First-principles data

Calculations on a free-standing wire, 0.55 nm across and running along [110], of W2N (ditungsten nitride) (space group I4_1/amd) (12-atom W8N4 repeat unit, axial transport at 300 K) with PBEsol + non-self-consistent spin-orbit coupling on rescaled r2SCAN geometries (remark: not checked against measurements; partly reconstructed from the ideal cut; functionals differ widely on its moments; its moments gain little, and may vanish with more k-points; run without spin, though it may be magnetic) yield a ballistic conductance (Fermi level shifted by -0.2 eV) of 1.13 G₀, a ballistic conductance (Fermi level shifted by -0.1 eV) of 1.02 G₀, a ballistic conductance (Fermi level shifted by +0.1 eV) of 1.17 G₀ and a ballistic conductance (Fermi level shifted by +0.2 eV) of 0.456 G₀.

With PBEsol on rescaled r2SCAN geometries, we obtain for a free-standing 0.64 nm diameter [001] nanowire of Ta2Si (space group I4/mcm) (10 atoms per repeat, as Ta6Si4, 300 K, current along the wire) (remark: not checked against measurements; functionals differ widely on its moments) a ballistic conductance (Fermi level shifted by -0.2 eV) of 2.21 G₀, a ballistic conductance (Fermi level shifted by -0.1 eV) of 1.72 G₀, a ballistic conductance (Fermi level shifted by +0.1 eV) of 0.923 G₀ and a ballistic conductance (Fermi level shifted by +0.2 eV) of 1.07 G₀.

Calculations on a free-standing wire, 0.81 nm across and running along [100], of IrSi (iridium monosilicide) (space group Pnma) (20-atom Ir10Si10 repeat unit, axial transport at 300 K) with PBEsol on rescaled r2SCAN geometries (remark: not checked against measurements; partly reconstructed from the ideal cut) yield a ballistic conductance (Fermi level shifted by -0.2 eV) of 1.43 G₀, a ballistic conductance (Fermi level shifted by -0.1 eV) of 1.50 G₀, a ballistic conductance (Fermi level shifted by +0.1 eV) of 1.19 G₀ and a ballistic conductance (Fermi level shifted by +0.2 eV) of 1.12 G₀.

Calculations on a free-standing wire, 1.52 nm across and running along [100], of Al1 Sc1 (space group Pm-3m) (32-atom Al16Sc16 repeat unit, axial transport at 300 K) with RPBE on rescaled r2SCAN geometries (remark: not checked against measurements) yield a ballistic conductance (Fermi level shifted by -0.2 eV) of 9.28 G₀, a ballistic conductance (Fermi level shifted by -0.1 eV) of 9.48 G₀, a ballistic conductance (Fermi level shifted by +0.1 eV) of 10.6 G₀ and a ballistic conductance (Fermi level shifted by +0.2 eV) of 9.95 G₀.

With RPBE on rescaled r2SCAN geometries, we obtain for a free-standing 1.19 nm diameter [110] nanowire of Al2Sc (space group Fd-3m) (33 atoms per repeat, as Al22Sc11, 300 K, current along the wire) (remark: not checked against measurements) a ballistic conductance of 4.28 G₀, a ballistic conductance per cross-sectional area of 0.292 ×10¹⁵ S/m², a ratio to the bulk's ballistic conductance per area of 0.547, a ratio to the bulk's conductivity (at the same constant relaxation time) of 0.267 and a share of the ballistic conductance in the majority spin channel of 59 %.

Calculations on a free-standing wire, 0.43 nm across and running along [110], of HfN (hafnium mononitride) (space group Fm-3m) (4-atom Hf2N2 repeat unit, axial transport at 300 K) with r²SCAN (remark: not checked against measurements; magnetic here, unlike the bulk, perhaps spuriously) yield a ballistic conductance (Fermi level shifted by -0.2 eV) of 0.000 G₀, a ballistic conductance (Fermi level shifted by -0.1 eV) of 0.000 G₀, a ballistic conductance (Fermi level shifted by +0.1 eV) of 0.000 G₀ and a ballistic conductance (Fermi level shifted by +0.2 eV) of 0.000 G₀.

Calculations on a free-standing wire, 1.09 nm across and running along [100], of Pt2Si (diplatinum silicide) (space group I4/mmm) (24-atom Pt16Si8 repeat unit, axial transport at 300 K) with RPBE on rescaled r2SCAN geometries (remark: not checked against measurements) yield a ballistic conductance (Fermi level shifted by -0.2 eV) of 7.35 G₀, a ballistic conductance (Fermi level shifted by -0.1 eV) of 7.26 G₀, a ballistic conductance (Fermi level shifted by +0.1 eV) of 5.99 G₀ and a ballistic conductance (Fermi level shifted by +0.2 eV) of 5.02 G₀.

Calculations on a free-standing wire, 1.48 nm across and running along [100], of CuAl2 (copper dialuminide) (space group I4/mcm) (72-atom Al48Cu24 repeat unit, axial transport at 300 K) with r²SCAN (remark: not checked against measurements; partly reconstructed from the ideal cut) yield a ballistic conductance (Fermi level shifted by -0.1 eV) of 10.0 G₀.

With RPBE on rescaled PBEsol geometries, we obtain for a free-standing 0.87 nm diameter [110] nanowire of Co (space group Fm-3m) (14 atoms per repeat, 300 K, current along the wire) (remark: not checked against measurements; a lower magnetic state may have been missed) a ballistic conductance (Fermi level shifted by -0.2 eV) of 12.4 G₀, a ballistic conductance (Fermi level shifted by -0.1 eV) of 11.6 G₀, a ballistic conductance (Fermi level shifted by +0.1 eV) of 10.1 G₀ and a ballistic conductance (Fermi level shifted by +0.2 eV) of 11.1 G₀.

Calculations on a free-standing wire, 1.84 nm across and running along [110], of TiN (titanium mononitride) (space group Fm-3m) (84-atom Ti42N42 repeat unit, axial transport at 300 K) with r²SCAN (remark: not checked against measurements; magnetic here, unlike the bulk, perhaps spuriously; the k-mesh may miscount a channel) yield a ballistic conductance (Fermi level shifted by -0.2 eV) of 13.0 G₀, a ballistic conductance (Fermi level shifted by -0.1 eV) of 11.2 G₀, a ballistic conductance (Fermi level shifted by +0.1 eV) of 14.7 G₀ and a ballistic conductance (Fermi level shifted by +0.2 eV) of 16.4 G₀.

Calculations on a free-standing wire, 0.62 nm across and running along [100], of Al3Zr (zirconium trialuminide) (space group I4/mmm) (D0₂₃ structure, 7 atoms per repeat unit, composition Al5Zr2, 300 K, current along the wire axis) with RPBE on rescaled r2SCAN geometries (remark: not checked against measurements) yield a ballistic conductance (Fermi level shifted by -0.2 eV) of 4.13 G₀, a ballistic conductance (Fermi level shifted by -0.1 eV) of 4.06 G₀, a ballistic conductance (Fermi level shifted by +0.1 eV) of 3.95 G₀ and a ballistic conductance (Fermi level shifted by +0.2 eV) of 3.24 G₀.

With PBEsol on rescaled r2SCAN geometries, we obtain for a free-standing 0.46 nm diameter [0001] nanowire of Re (space group P63/mmc) (5 atoms per repeat, 300 K, current along the wire) (remark: not checked against measurements; the relaxation wasn't fully converged; very sensitive to the Fermi level) a ballistic conductance (Fermi level shifted by -0.2 eV) of 1.73 G₀, a ballistic conductance (Fermi level shifted by -0.1 eV) of 1.26 G₀, a ballistic conductance (Fermi level shifted by +0.1 eV) of 1.56 G₀ and a ballistic conductance (Fermi level shifted by +0.2 eV) of 3.25 G₀.

Calculations on a free-standing wire, 0.58 nm across and running along [0001], of Ti (titanium) (space group P6_3/mmc) (longitudinal transport at 300 K, 7 atoms per period) with PBEsol on rescaled r2SCAN geometries (remark: not checked against measurements; partly reconstructed from the ideal cut; a lower magnetic state may have been missed) yield a ballistic conductance (Fermi level shifted by -0.2 eV) of 1.50 G₀, a ballistic conductance (Fermi level shifted by -0.1 eV) of 1.64 G₀, a ballistic conductance (Fermi level shifted by +0.1 eV) of 2.56 G₀ and a ballistic conductance (Fermi level shifted by +0.2 eV) of 2.00 G₀.

Calculations on a free-standing wire, 2.11 nm across and running along [100], of CoAl (cobalt monoaluminide) (space group Pm-3m) (88-atom Al44Co44 repeat unit, axial transport at 300 K) with PBEsol (remark: not checked against measurements; another spin state competes) yield a ballistic conductance of 24.5 G₀, a ballistic conductance per cross-sectional area of 0.540 ×10¹⁵ S/m², a ratio to the bulk's ballistic conductance per area of 1.11, a ratio to the bulk's conductivity (at the same constant relaxation time) of 0.704 and a share of the ballistic conductance in the majority spin channel of 54 %.

Calculations on a free-standing 1.02 nm diameter [110] nanowire of TaN (space group Fm-3m) (24 atoms per repeat, as Ta12N12, 300 K, current along the wire) with r²SCAN (remark: not checked against measurements; magnetic here, unlike the bulk, perhaps spuriously; another spin state competes) yield a ballistic conductance (Fermi level shifted by -0.2 eV) of 4.74 G₀, a ballistic conductance (Fermi level shifted by -0.1 eV) of 4.86 G₀, a ballistic conductance (Fermi level shifted by +0.1 eV) of 4.38 G₀ and a ballistic conductance (Fermi level shifted by +0.2 eV) of 5.78 G₀.

With PBEsol + non-self-consistent spin-orbit coupling on rescaled r2SCAN geometries, we obtain for a free-standing 1.24 nm diameter [0001] nanowire of Pd2Si (space group P-62m) (30 atoms per repeat, as Pd20Si10, 300 K, current along the wire) (remark: not checked against measurements) a ballistic conductance (Fermi level shifted by -0.2 eV) of 7.79 G₀, a ballistic conductance (Fermi level shifted by -0.1 eV) of 6.06 G₀, a ballistic conductance (Fermi level shifted by +0.1 eV) of 4.48 G₀ and a ballistic conductance (Fermi level shifted by +0.2 eV) of 5.24 G₀.